DFT results

When CsPbBr3 (space group Cmcm) (-1% uniaxial strain along [100]) is calculated with revPBE0, the calculated smallest valence-to-conduction band gap at the same k-point is 4.531 eV. When hexagonal MoIrSi (space group P-62m) is calculated with MACE-MPA-0 (machine-learned potential), the shear modulus (VRH average) is 97.05 GPa, the Young's modulus (Voigt–Reuss–Hill average) is 261.4 GPa, the elastic stiffness constant C11 is 402.5 GPa, the elastic stiffness constant C12 is 219.9 GPa, the elastic stiffness constant C13 is 243.5 GPa and the elastic stiffness constant C33 is 348.2 GPa. When trigonal Rb2LiCrI6 (space group P-3m1) is calculated with HSE06, the largest on-site spin moment is 3.163 Bohr magnetons. When rhombohedral In3Ga2AsSb4 (space group R3m) is calculated with r2SCAN+rVV10, the cell volume per atom is 30.9 Å³/atom. We ran HSE06 on hexagonal Sn2S (space group P6_3/mmc) and found that its calculated bandgap energy is 0.00 eV. When tetragonal NdSb2O4Cl (space group P4/mmm) is calculated with r²SCAN, the largest on-site spin moment is 2.677 Bohr magnetons. We ran HSE06 on monoclinic Cs2Cu2Cd2Se3S (space group Cm) (+1.5% strain applied along the [100] axis) and found that its lattice parameter along the a axis is 14.88 Å, its b lattice parameter is 6.764 Å, its cell parameter along the c axis is 6.050 Å, its D_calc is 4.836 g/cm3, its ⟨dNN⟩ is 2.589 Å and its d_min(Cd–first shell) is 2.591 Å. We ran PET-MAD-S 1.6 (machine-learned potential) on orthorhombic Mg5Ag6Al (space group Immm) and found that its cell volume per atom is 17.6 Å³/atom. We ran HSE06+D3(BJ) on trigonal NbPt2SSe5 (space group P3m1) (at 3 gigapascals) and found that its calculated bandgap energy is 0.00 eV. When monoclinic ZrWSe4 (space group P2/m) is calculated with rVV10 (remark: without LO-TO splitting), the maximum zone-center phonon frequency (no LO-TO splitting) is 258 cm-1. We ran HSE06 on triclinic C7H10Se5 (space group P1) and found that its electron effective mass is 3.61 m0. We ran HISS on orthorhombic LuGeSi (space group Cmcm) and found that its cell volume per atom is 19.3 Å³/atom. We ran PBE0 on cubic Ca2HgSn (space group Fm-3m) (remark: doubtful: the pseudopotential, basis or grid may have caused an error) and found that its calculated bandgap energy is 0.00 eV. When monoclinic Mg2Zn4SSe5 (space group Cm) is calculated with PET-MAD-S 1.6 (machine-learned potential), the bulk modulus K is 58 GPa. We ran PET-OMAD-S (machine-learned potential) on rhombohedral Ag3Ru4 (space group R-3m) and found that its minimum optical phonon frequency ω_min at the Γ point (imaginary modes negative) is 34.15 cm-1. We ran PET-MAD-S 1.6 (machine-learned potential) on rhombohedral MgZnIn2 (space group R-3m) and found that its formation energy is -0.01 eV/atom.